Simulation summary

1. CuAuCdSnTe₄ (I4̄): DFT (PBEsol) volume 30.9 Å³ per atom
2. Ca₆Si₂SO (C2/m): HSE06 hybrid DFT density 2.350 g/cm³, mean distance to the nearest neighbour 2.545 Å, lattice constant a 12.06 Å, lattice constant b 6.926 Å, lattice constant c 7.040 Å, β of the conventional cell 124.1 °